Calculated properties

[r2SCAN+rVV10] CsYGeBr6 in P312: distance to the next valence band = 0.92 eV
[r2SCAN+rVV10] LiGeN in P6_3mc: distance to the next valence band = 1.33 eV
[r2SCAN] LiTl3Zr3S8 in R-3m: distance to the next valence band = 0.34 eV
[r2SCAN+rVV10] CuGa2Se3I in Cm: distance to the next valence band = 0.26 eV
[r2SCAN] AgCO2N6 in P2/c: distance to the next valence band = 0.00 eV
[r2SCAN+rVV10] BaLaAuTeS2 in Cmcm: distance to the next valence band = 0.16 eV
[r2SCAN+rVV10] trigonal SbI3: distance to the next valence band = 0.12 eV
[r2SCAN] Sr7H12Cl2 in P-6: distance to the next valence band = 0.00 eV
[r2SCAN] BaPd(PO4)2 in C2/m: distance to the next valence band = 0.58 eV
[r2SCAN] Sr6BiAl(BO3)6 in R-3: distance to the next valence band = 0.39 eV
[r2SCAN+rVV10] CaBi4S7 in Cm: distance to the next valence band = 0.46 eV
[r2SCAN] K3CaCd2F9 in P-3m1: distance to the next valence band = 0.00 eV
[r2SCAN+rVV10] C18H13Cl2NO3 in P-1: distance to the next valence band = 0.03 eV
[r2SCAN+rVV10] Cs2NaBi in P63/mmc: distance to the next valence band = 0.00 eV
[r2SCAN+rVV10] Cs4Au2BiP in Amm2: distance to the next valence band = 0.75 eV
[r2SCAN+rVV10] Rb3Mg2Br2Cl5 in I4/mmm: distance to the next valence band = 0.00 eV